Calculated properties

Formula & Space group & Method & Result \\
\hline
monoclinic LiSr$_{2}$ScB$_{4}$O$_{10}$ & P2$_{1}$/c, monoclinic & HSE06 & calculated band gap 6.76 eV \\
monoclinic Y$_{4}$Cu$_{2}$Cd$_{3}$ & P2/m, monoclinic & r²SCAN & volume 23.3 Å³ per atom \\